DFT results

a-Al₂O₃ with an OH site density of 7.2 sites/nm², reaction GeCl4 → GeCl3* + Cl*, 1.11 nm² cell, gas at 10 Pa by transition-state theory on optB88-vdW//r2SCAN+rVV10 (remark: r2SCAN+rVV10 missed its lab check on sticking probabilities; a lower path may exist; a product has no bond to the surface, and might desorb; includes a surface proton's move; one patch of a glass that a learned potential made; the product can fall back, so it assumes a further step that takes 1 s; the saddle may be that of another motion; the slab has a lower form; with estimated vibrations) -> log10 of the site-normalized net reaction rate in s⁻¹ at 150 °C, with competing channels neglected -1.2, log10 of the site-normalized net reaction rate in s⁻¹ at 250 °C, with competing channels neglected -3.3, log10 of the site-normalized net reaction rate in s⁻¹ at 350 °C, with competing channels neglected -5.0, log10 of the site-normalized net reaction rate in s⁻¹ at 450 °C, with competing channels neglected -6.2
amorphous Si₃N₄ surface with 4.3 NH₂ nm⁻² and 4.3 NH nm⁻², reaction [C6H5S]* + Mo(CO)6 → [C6H5S]Mo(CO)5* + CO at a full inhibitor layer of benzenethiol (bound by PhSH + NH2* → C6H5S* + NH3; 3.4 per nm²), 1.16 nm² cell, gas at 10 Pa by transition-state theory on ωB97M-V//r2SCAN+rVV10 (remark: not checked against measurements; an unconfirmed saddle; its edge-sharing tetrahedra may be unusually reactive; one patch of a glass that a learned potential made; the separated products may be too high; the slab has a lower form; with estimated vibrations) -> log10 of the site-normalized net reaction rate in s⁻¹ at 150 °C, with competing channels neglected -27.5, log10 of the site-normalized net reaction rate in s⁻¹ at 250 °C, with competing channels neglected -22.3, log10 of the site-normalized net reaction rate in s⁻¹ at 350 °C, with competing channels neglected -18.7
methylated amorphous SiO₂ with 2.8 Si-CH₃/nm² and 1.4 OH/nm² (model of SiOCH), reaction Ru(acac)2(CO)2 → Ru(acac)2(CO)* + CO (Ru(acac)2(CO)2 = bis(acetylacetonato)dicarbonylruthenium), 1.45 nm² cell, gas at 10 Pa by transition-state theory on r2SCAN+rVV10 (remark: this method missed its lab check on sticking probabilities; one patch of a glass that a learned potential made; the slab may have a lower form; with estimated vibrations) -> log10 of the site-normalized net reaction rate in s⁻¹ at 150 °C, with competing channels neglected -13.3, log10 of the site-normalized net reaction rate in s⁻¹ at 250 °C, with competing channels neglected -11.4, log10 of the site-normalized net reaction rate in s⁻¹ at 350 °C, with competing channels neglected -10.0, log10 of the site-normalized net reaction rate in s⁻¹ at 450 °C, with competing channels neglected -9.0
W (110), bare, reaction Ru(tmm)(CO)3 → C7H5O3Ru* + H* (by C-H scission; Ru(tmm)(CO)3 = tricarbonyl(trimethylenemethane)ruthenium) at a full inhibitor layer of acetylacetone (enol) (bound by Hacac → C5H7O2* + ½ H2; 2.7 per nm²), less one molecule per cell,, 1.48 nm² cell, gas at 10 Pa by transition-state theory on optB88-vdW//r2SCAN+rVV10 (remark: not checked against measurements; assumes that the H is carried off; with estimated vibrations) -> log10 of the site-normalized net reaction rate in s⁻¹ at 150 °C, with competing channels neglected 4.2, log10 of the site-normalized net reaction rate in s⁻¹ at 250 °C, with competing channels neglected 4.2, log10 of the site-normalized net reaction rate in s⁻¹ at 350 °C, with competing channels neglected 4.1
a-HfO₂ with an OH site density of 6.7 sites/nm², reaction HfCp2Cl2 → Hf(C5H5)2Cl* + Cl* (HfCp2Cl2 = dichlorobis(cyclopentadienyl)hafnium), 1.19 nm² cell, gas at 10 Pa by transition-state theory on ωB97M-V//r2SCAN+rVV10 (remark: r2SCAN+rVV10 missed its lab check on sticking probabilities; a lower path may exist; one patch of a glass that a learned potential made; the product can fall back, so it assumes a further step that takes 1 s) -> log10 of the site-normalized net reaction rate in s⁻¹ at 150 °C, with competing channels neglected -0.5, log10 of the site-normalized net reaction rate in s⁻¹ at 250 °C, with competing channels neglected -0.9, log10 of the site-normalized net reaction rate in s⁻¹ at 350 °C, with competing channels neglected -2.9, log10 of the site-normalized net reaction rate in s⁻¹ at 450 °C, with competing channels neglected -4.5
Ru (0001), bare, reaction CoCp(CO)2 → Co(C5H5)(CO)* + CO* (CoCp(CO)2 = dicarbonyl(cyclopentadienyl)cobalt) at a full inhibitor layer of acetylacetone (enol) (bound by Hacac → C5H7O2* + ½ H2; 2.5 per nm²), 1.57 nm² cell, gas at 10 Pa by transition-state theory on optB88-vdW//r2SCAN+rVV10 (remark: not checked against measurements; from a constrained structure, not a true saddle; its electronic state is in doubt; the inhibitors move aside, over an unknown barrier; the top may be a constrained point on the way into the layer; with estimated vibrations) -> log10 of the site-normalized net reaction rate in s⁻¹ at 150 °C, with competing channels neglected -2.6, log10 of the site-normalized net reaction rate in s⁻¹ at 250 °C, with competing channels neglected -2.3, log10 of the site-normalized net reaction rate in s⁻¹ at 350 °C, with competing channels neglected -2.5
Cu (111), bare, reaction MoOF4 → MoOF3* + F*, 0.88 nm² cell, gas at 10 Pa by transition-state theory on r2SCAN+rVV10 (remark: this method missed its lab check on sticking probabilities; the product can fall back, so it assumes a further step that takes 1 s; the saddle may be that of another motion) -> log10 of the site-normalized net reaction rate in s⁻¹ at 150 °C, with competing channels neglected -5.7, log10 of the site-normalized net reaction rate in s⁻¹ at 250 °C, with competing channels neglected -5.2, log10 of the site-normalized net reaction rate in s⁻¹ at 350 °C, with competing channels neglected -6.2, log10 of the site-normalized net reaction rate in s⁻¹ at 450 °C, with competing channels neglected -7.0
Mo (110), bare, reaction Mo(CO)6 → Mo(CO)5* + CO* at a full inhibitor layer of methanethiol (bound by MeSH → CH3S* + ½ H2; 7.8 per nm²), less one molecule per cell,, 1.54 nm² cell, gas at 10 Pa by transition-state theory on optB88-vdW//r2SCAN+rVV10 (remark: not checked against measurements; from a constrained structure, not a true saddle; other bonds change too; the inhibitors move aside, over an unknown barrier; with estimated vibrations) -> log10 of the site-normalized net reaction rate in s⁻¹ at 150 °C, with competing channels neglected -20.9, log10 of the site-normalized net reaction rate in s⁻¹ at 250 °C, with competing channels neglected -17.6, log10 of the site-normalized net reaction rate in s⁻¹ at 350 °C, with competing channels neglected -15.3
pristine TiN(100), reaction Ru(tmm)(CO)3 → Ru(tmm)(CO)2* + CO* (Ru(tmm)(CO)3 = tricarbonyl(trimethylenemethane)ruthenium) at a full inhibitor layer of hexanethiol (bound by HexSH → C6H13S* + ½ H2; 5.6 per nm²), less one molecule per cell,, 1.78 nm² cell, gas at 10 Pa by transition-state theory on optB88-vdW//r2SCAN+rVV10 (remark: not checked against measurements; a higher saddle may lie on the way; from a constrained structure, not a true saddle; its electronic state is in doubt; the product can fall back, so it assumes a further step that takes 1 s; with estimated vibrations) -> log10 of the site-normalized net reaction rate in s⁻¹ at 150 °C, with competing channels neglected -30.9, log10 of the site-normalized net reaction rate in s⁻¹ at 250 °C, with competing channels neglected -27.6, log10 of the site-normalized net reaction rate in s⁻¹ at 350 °C, with competing channels neglected -25.3
hydroxylated ZrO₂(1̄11) in the monoclinic phase, with 4.5 bridging OH/nm², reaction O-[C3H9Si]* + Zr(NMe2)4 → O-Zr(NMe2)3* + [C3H9Si]NMe2 (Zr(NMe2)4 = tetrakis(dimethylamido)zirconium) at a full inhibitor layer of (dimethylamino)trimethylsilane (bound by SiMe3(NMe2) + H* → SiC3H9* + C2H7N; 3.0 per nm²), less one molecule per cell,, 1.33 nm² cell, gas at 10 Pa by transition-state theory on ωB97M-V//r2SCAN+rVV10 (remark: not checked against measurements; from a constrained structure, not a true saddle; the top may be a constrained point on the way into the layer; with estimated vibrations) -> log10 of the site-normalized net reaction rate in s⁻¹ at 150 °C, with competing channels neglected -9.4, log10 of the site-normalized net reaction rate in s⁻¹ at 250 °C, with competing channels neglected -8.8, log10 of the site-normalized net reaction rate in s⁻¹ at 350 °C, with competing channels neglected -8.4